Computed values

Formula & System & Functional & Remark & Result \\
\hline
fcc Cu Σ11 (332)[1-10] symmetric tilt grain boundary containing Mn solute & solute swapped for a Cu atom 0.7 Å from the plane of the boundary, one per 1.20 nm² of boundary area & r²SCAN & this method missed its lab check & segregation energy relative to a substitutional site in bulk Cu (negative = favorable segregation) -0.07 eV \\
gas-phase dissociative ionization e⁻ + InMe(NCO) → In(NCO)⁺ + CH3 + 2 e⁻ & - & CCSD(T)//ωB97X-D3(BJ) & not checked against measurements & 0 K thermochemical threshold energy 9.93 eV \\